Calculated properties

| compound | space group | system | functional | remark | surface energy σ [J/m^2] |
|---|---|---|---|---|---|
| chromium tantalate (110) surface | No. 109 | - | r2SCAN+rVV10 | - | 1.71 |
| TaS2 | Ama2 | (100) surface | r2SCAN+rVV10 | - | 0.16 |
| Sc2ZrRe3Os2 (10-10) surface | No. 166 | - | DFT-r2SCAN | - | 2.68 |
| PbSbTeSeI | P321 | (0001) surface | r2SCAN+rVV10 | - | 0.09 |
| ordered TiGe0.5Si1.5 (100) surface | No. 38 | - | DFT-r2SCAN | - | 1.45 |
| PdPtIn2 | P-3m1 | (0001) surface | DFT-r2SCAN | - | 0.76 |
| Sr3Cl2F4 (103) surface | No. 129 | - | r2SCAN+rVV10 | - | 0.60 |
| MgHfZr4N6 (10-13) surface | No. 164 | - | DFT-r2SCAN | - | 1.73 |
| MnCo5Pt4 | C2/m | (510) surface | DFT-r2SCAN | - | 1.81 |
| MnFe6Co (11-26) surface | No. 166 | - | DFT-r2SCAN | - | 2.52 |
| Sr2Zn3In5 | Ibam | (021) surface | DFT-r2SCAN | - | 0.74 |
| Ba2Al8S13 (010) surface | No. 6 | - | DFT-r2SCAN | - | 0.70 |
| tellurium (0001) surface | No. 166 | - | r2SCAN+D4 | perhaps lowered by a distortion | 0.36 |
| TiReB3 | Cmcm | (010) surface | DFT-PBEsol | - | 2.78 |
| RhPdAuIn2 (115) surface | No. 38 | - | r2SCAN+rVV10 | - | 1.25 |
| Ag2CdSnSe2S2 (230) surface | No. 7 | - | r2SCAN+rVV10 | perhaps lowered by a distortion | 0.44 |
| ScFeOs2Al2 | P-3m1 | (10-11) surface | DFT-r2SCAN | - | 2.13 |
| Sb4Te (0001) surface | No. 164 | - | r2SCAN+D4 | - | 0.14 |
| CaYGaSe4 (001) surface | No. 62 | - | r2SCAN+rVV10 | - | 0.69 |
| K3PtO4 (011) surface | No. 58 | - | DFT-r2SCAN | perhaps lowered by a distortion | 0.22 |
| Cu2NiGe (201) surface | No. 59 | spin polarisation off | DFT-r2SCAN | - | 1.22 |
| scandium chromite (11-23) surface | No. 161 | - | DFT-r2SCAN | may be polar | 1.88 |
| Er2NiRhAs2 | P-6m2 | (10-13) surface, no spin | r2SCAN+rVV10 | - | 1.56 |
| K19BaO(CN2)8F3 (010) surface | No. 5 | - | r2SCAN+rVV10 | - | 0.32 |